{"formula": "iridium (Ir)", "sg": "No. 225", "case": "exchange of a solute Ge atom with a neighboring Ir vacancy, d = 2.72 Å, Δ(x, y, z) = (0, 0.5, 0.5) in fractional coordinates", "xc": "PBEsol + a wind-force scattering model", "remark": "the same calculation in r2SCAN missed its lab check; its sign is often wrong in transition metals", "electron-wind coefficient K = Z*_wind ρ for current along the jump (negative for a push along the electron flow) [uOhm cm]": 41}
{"formula": "ZrN", "sg": "Fm-3m", "case": "free-standing 0.66 nm thick (111) film, 5 atomic layers, both faces Zr-terminated, 300 K, current along [1-21]", "xc": "PBEsol on rescaled r²SCAN geometries", "remark": "not checked against measurements", "G_ball/W (ΔEF = -0.2 eV) [G₀/nm]": 8.17, "G_ball/W (ΔEF = -0.1 eV) [G₀/nm]": 7.96, "G_ball/W (ΔEF = +0.1 eV) [G₀/nm]": 3.99, "G_ball/W (ΔEF = +0.2 eV) [G₀/nm]": 5.58}
{"formula": "amorphous In-Ga-Zn oxide (In:Ga:Zn = 2:2:1)", "case": "14 Zn atoms, defect-free, quenched sample 4", "xc": "HSE06 on r²SCAN geometries", "remark": "such values missed their lab check; a learned potential made the glass", "avg. ⁶⁷Zn QCC magnitude (C_Q, all sites) [MHz]": 18.4, "site-averaged magnitude of the ⁶⁷Zn NMR quadrupolar coupling C_Q (8 sites with 4 O in the first coordination shell) [MHz]": 18.9, "site-averaged magnitude of the ⁶⁷Zn NMR quadrupolar coupling C_Q (6 sites with 5 O in the first coordination shell) [MHz]": 17.9}
{"formula": "conversion of H2O and GeH(OH)2(GeH3) to GeH4 and GeH(OH)3 in an aqueous medium", "case": "1 M undissociated species in pure water, implicit solvent only", "xc": "PBE0-D3(BJ)/SMD//B3LYP-D4", "remark": "checked against only a few measurements", "reaction free energy at 25 °C [kJ/mol]": -9.7}
{"formula": "ZrCl4 adsorbate on the clean (100) surface of copper", "case": "adsorbed as the whole molecule, 0.99 per square nanometre", "xc": "r²SCAN+rVV10", "total Bader charge summed over the adsorbate atoms, net of nuclear charge [e]": -0.50, "adsorption-induced work function change [eV]": 0.18}
{"formula": "Ga-doped Ge (Fd-3m, 3.12 at.% substitutional Ga, 1.4×10²¹ cm⁻³)", "case": "periodic neutral impurities, r2SCAN lattice of the undoped host, spin-orbit coupling neglected, conduction band minimum taken at the L point", "xc": "r2SCAN", "remark": "the same calculation in HSE06 missed its lab check", "upward shift of the absorption onset energy (pristine host, same hole density, uniform neutralising background) [eV]": 0.935, "optical effective mass of the undoped host with the same number of holes in a jellium background [mₑ]": 0.318, "unscreened plasmon energy of the undoped host at matched hole density in a homogeneous neutralizing background [eV]": 2.43}
{"formula": "wurtzite zinc oxide", "sg": "No. 186", "case": "As substituting for Zn (AsZn), charge +1, atom: Zn with 4 O at 1.94 to 2.12 Å, 3.2 Å from the defect", "xc": "HSE06 ΔSCF on r²SCAN geometries", "remark": "such values missed their lab check, which had only other elements", "Zn 2p BE shift vs. pristine crystal [eV]": 0.86}
{"formula": "gas-phase reaction B(CH2tBu)Cl2 → BCl2 + CH2tBu", "xc": "PBE0-D3(BJ)", "remark": "not checked against measurements", "BDE_298 [kJ/mol]": 414.8, "molar reaction entropy Δ_rS_m at 298 K and 1 bar [J/(mol K)]": 199}